Calculated properties

wurtzite GaN(0001) film sandwiched between O-terminated RuO2(101) electrodes under short-circuit conditions, film thickness 8 cation planes, misfit strain taken up by rutile RuO2, no domain walls / LDA on r²SCAN+rVV10 geometries (remark: the same calculation in r2SCAN+rVV10 missed its lab check; the electrode is strained by up to 5.2%; an electrode reconstructed; an interface reacted; includes any change in the interface's bonding) / switching-induced shift of the electron injection barrier (P away from minus toward the electrode): 0.72 eV
nickel monosilicide (#62), P in an interstitial position, P_Ni plus the kicked-out Ni atom, p_P2 = 1 bar, competing compounds not considered / r2SCAN (remark: not checked against measurements) / log10 of the phosphorus solubility (atoms per host atom) at 100 °C: -29.9 / log10 of the phosphorus solubility (atoms per host atom) at 400 °C: -18.8 / log10 of the phosphorus solubility (atoms per host atom) at 800 °C: -13.6
4H-silicon carbide, Au on the C site, Wyckoff 2b site, 4-fold coordinated by Si, mean neighbour distance 1.88 Å / DD-RSH-CAM / nearest-neighbour Au–Si distance, charge state 0: 2.24 Å / off-center displacement of Au (charge state 0): 0.13 Å / nearest-neighbour Au–Si distance, charge state -1: 2.23 Å / off-center displacement of Au (charge state -1): 0.12 Å
F_O in amorphous In-Zn oxide (In:Zn = 2:1), on a fourfold-coordinated O site with In neighbors at 2.07, 2.15, 2.23 and 2.52 Å in the defect-free host / r2SCAN (remark: a learned potential made the glass; not checked against measurements; one site in one model) / V_O filling energy per ½F2 (charge 0 vacant, +1 occupied, εF at the CBM, negative if energy is released): -4.70 eV / V_O filling energy per ½F2 (charge +2 vacant, +1 occupied, εF at the CBM, negative if energy is released): -4.60 eV
alpha-quartz silicon dioxide, Hf on the Si site complexed with C on the Si site, charge 0, C1 symmetry, local vibrational mode: the 3rd highest of 5, in a phonon gap / r2SCAN (remark: the structure may be metastable in r2SCAN) / KE(defect C)/KE(mode): 0.47 / fractional contribution to the kinetic energy of the mode from one oxygen atom located 1.42 Å from the defect carbon: 0.15 / fractional contribution to the kinetic energy of the mode from one oxygen atom located 1.39 Å from the defect carbon: 0.13 / fractional contribution to the mode kinetic energy from a Si atom in the neighbourhood of the defect: 0.03 / fractional contribution to the kinetic energy of the mode from one oxygen atom located 1.36 Å from the defect carbon: 0.03 / fractional contribution to the kinetic energy of the mode from one oxygen atom located 1.40 Å from the defect carbon: 0.02
LiF(100), reaction Li* + F* + SiCl4(g) → Li vacancy + LiCl(g) + SiFCl3(g) at a top Li atom (originally bonded to 5 F), 1.18 nm² cell / rev-vdW-DF2//r²SCAN+rVV10 (remark: r2SCAN+rVV10 missed its lab check on which materials etch) / ΔE_overall per atom removed: 3.03 eV
zinc-blende GaP (F-43m), vacancy of Ga next to a vacancy of P, charge -1, spin 1/2, about Cs symmetry, nucleus: Ga with 3 P at 2.33 to 2.34 Å, with the most spin, mean of 2 alike / r²SCAN on HSE06 geometries (remark: this charge is never the stable one) / atomic spin population (Voronoi partitioning): 0.243 electrons
Rh(Me-amd)(CO) adsorbed on Al/Rh-terminated RhAl(110), Me-amd: N,N'-dimethylacetamidinate / optB88-vdW//rev-vdW-DF2 (remark: the same calculation in rev-vdW-DF2 missed its lab check) / reaction energy of formation from solid rhodium and the gases CH4, NH3, H2O and H2: 4.31 eV
the reaction CH3OH* → CH3O* + H* on Si-terminated NiSi2(111) / rev-vdW-DF2 / r(O···H) of the scissile bond in the transition structure: 1.31 Å / modulus of the imaginary harmonic frequency of the transition structure on a rigid slab: 1364 1/cm / q_ads(TS), net Bader charge: -0.47 e / zero-point energy contribution to the forward activation barrier: -0.19 eV
the gas-phase dissociation MoCl4(NCMe)2⁻ → MoCl3(NCMe)2 + Cl⁻, NCMe: acetonitrile / ωB97M-V//ωB97X-D3(BJ) (remark: not checked against measurements) / ΔE of dissociation at 0 K: 1.88 eV
bare GaN(10-10), Cl atom (in ClH2Si; bonded to Si, and to Ga of the surface) of reacted SiH2Cl2 (split into ClH2Si (on Ga and N) and Cl (on Ga)), coverage 1.01 per nm² / r²SCAN ΔSCF on r²SCAN+rVV10 geometries (remark: not checked against measurements; other products may be lower) / Cl 2p3/2 BE shift (reference: Cl attached to Si in SiH2Cl2 vapor): -1.33 eV / Cl 2p3/2 XPS shift due to initial-state effects, relative to Si-bound Cl in SiH2Cl2 vapor: 0.58 eV / Cl 2p3/2 final-state shift (screening part only) vs. Si-bonded Cl in SiH2Cl2(g): -1.91 eV
diamond cubic silicon, N–vacancy pair, spin state with total moment 1 μB for defect charge 0 and 0 μB for defect charge -1 / HSE06 (remark: the spin is unsure) / ΔQ (0/-1): 4.15 amu^½ Å / maximum ionic displacement between the 0 and -1 charge states: 0.42 Å
TiN(001)/a-Ta2O5/TiN(001) (+5.2 O/nm²), N atom (bonded to 6 Ti at 2.09 to 2.13 Å; 4.3 Å into the electrode from the electrode's outer plane) in a stack / LAK ΔSCF on r²SCAN geometries (remark: atoms' shifts narrowly missed their lab check; one small model of the interface) / Fermi-level-referenced N 1s binding energy (calibrated with one measured line): 397.21 eV / N 1s chemical shift from the mean binding energy in the electrode interior: 0.00 eV
the reaction CHNH2* → CNH2* + H* on Ni-terminated δ-Ni2Si(100) (axes b < a < c) / rev-vdW-DF2 / r(C···H) of the scissile bond in the transition structure: 1.64 Å / modulus of the imaginary harmonic frequency of the transition structure on a rigid slab: 617 1/cm / q_ads(TS), net Bader charge: -0.14 e / zero-point energy contribution to the forward activation barrier: -0.17 eV
gas-phase reaction HCl + SiH(OSiH3)3 → H2 + SiCl(OSiH3)3, second reactant: a molecular model of a hydride; surface modeled: silica / ωB97X-D3(BJ) / H-H distance (new bond in the first product): 0.76 Å / H-H Mayer bond order (new bond in the first product): 1.00 / length of the new silicon–chlorine bond in the second reaction product: 2.06 Å / Si-Cl Mayer BO (bond formed, product 2): 1.12 / Hirshfeld charge of the reaction-site Si atom in the second product: 0.57 e
fluorinated alpha-Al2O3(0001), 10.2 F/nm², reaction Al(NH3)2* + 3 F* → Al vacancy + AlF3(NH3)2(g) at a top Al atom (originally bonded to 3 F and 3 O), on a reconstructed surface, cell area 1.37 nm² / r²SCAN+rVV10 (remark: not checked against measurements; a state may be metastable; the starting site has a lower form; the surface has many rebuilt forms, and lower ones may exist) / desorption energy (E_des) of the etch product: 5.21 eV